Q: What does r²SCAN+rVV10//rev-vdW-DF2 give for the reaction ZrBr4* + Si* → ZrBr3* + SiBr* on Si-terminated ZrSi2(021) (axes c < a < b) (remark: the same calculation in rev-vdW-DF2 missed its lab check; the saddle has no imaginary mode on a rigid slab)?
A: The activation barrier with respect to the separately adsorbed reactants is 0.35 eV.

Q: What does RPBE//rev-vdW-DF2 give for the step Mo(OH)Cl4* + H* → MoCl4* + H2O* on tetragonal MoSi2(110) terminated by Mo/Si (remark: the saddle is only one stage's, and another may be higher; DFT didn't follow the whole path)?
A: The activation barrier with respect to the separately adsorbed reactants is 1.08 eV.

Q: What does RPBE//rev-vdW-DF2 give for the surface reaction MoI4(ads) + SiCl3(ads) → MoI3(ads) + SiCl3I(ads) on Si-terminated Mo5Si3(110) (remark: only an estimate, as no saddle converged)?
A: The activation barrier with respect to the separately adsorbed reactants is 2.60 eV.

Task: estimate the rev-vdW-DF2 result for boron-assisted abstraction IrF6* + B* → IrF5* + BF* on Ir(111) precovered with 21.3 B per nm² (1.03 nm² surface supercell) (remark: this method missed its lab check on clean surfaces' barriers; the surface itself rearranges; an adsorbed state may be short-lived; the search may have missed a lower arrangement of the layer; the barrier may be too low, as DFT didn't follow the whole path; only an estimate, as no saddle converged).
Answer: activation barrier with respect to the separately adsorbed reactants 1.02 eV

Task: estimate the optB88-vdW//rev-vdW-DF2 result for the surface step Ru(hfac)* + H* → Ru* + Hhfac* on Ru(0001) (Hhfac: hexafluoroacetylacetone (enol), hfac: hexafluoroacetylacetonate) (remark: the same calculation in rev-vdW-DF2 missed its lab check; the barrier may be far too high, as the path may not begin at the reactant's lowest pose; an earlier saddle may be higher).
Answer: activation barrier with respect to the separately adsorbed reactants 1.46 eV

Q: What does r²SCAN+rVV10//rev-vdW-DF2 give for the reaction HfCpCl3* + SiI3* → HfCpCl2* + SiClI3* on Si-terminated HfSi(210) (axes b < c < a) (remark: the same calculation in rev-vdW-DF2 missed its lab check; an adsorbate has partly split; the barrier may be too low, as DFT didn't follow the whole path)?
A: The activation barrier with respect to the separately adsorbed reactants is 1.89 eV.

Task: estimate the rev-vdW-DF2 result for reaction of adsorbed Rh(acac)3 with adsorbed O to Rh(acac)2* + CH3C(O)2CHC(CH3)O* on Rh(100) (acac: acetylacetonate) (remark: this method missed its lab check; the path may rise further; only an estimate, as no saddle converged).
Answer: activation barrier with respect to the separately adsorbed reactants 0.89 eV

Q: What does RPBE//rev-vdW-DF2 give for the conversion of Al(N(CH3)2)2 and NiCl2 into Al(N(CH3)2)2Cl and NiCl (all adsorbed) on the aluminum-terminated (100) face of NiAl (remark: the saddle is only one stage's, and another may be higher; DFT didn't follow the whole path)?
A: The activation barrier with respect to the separately adsorbed reactants is 0.60 eV.